{"formula": "RbK2VSe4", "sg": "I-42m", "xc": "r2SCAN+rVV10", "electrons per atom (filled shells, Rb 4p)": 6.0, "band centre from the valence band top (filled shells, Rb 4p) [eV]": -10.49, "electrons per atom (filled shells, K 3p)": 6.0, "band centre from the valence band top (filled shells, K 3p) [eV]": -13.41, "electrons per atom (filled shells, V 3d)": 3.7, "band centre from the valence band top (filled shells, V 3d) [eV]": -1.96}